First-principles data

- InGaZnO4 in the amorphous state, O atom (bonded to 2 In and 2 Zn; 3.43 Å from the defect) at interstitial H (charge +1; as a hydroxyl; nearest metals Ga at 2.4 Å, In at 2.6 Å, Ga at 2.8 Å, Ga at 2.9 Å and Zn at 3.0 Å): DFT (r2SCAN) (remark: not checked against measurements; a learned potential made the glass; includes a lasting rearrangement of the glass; without the cell's charged background, about 0.2 eV higher per unit of positive charge; with the core hole its sign may differ) initial-state O 1s core-level binding energy shift relative to the O average in the defect-free film 0.42 eV, initial-state contribution to the O 1s binding energy shift, referenced to the same atom with no defect present 0.21 eV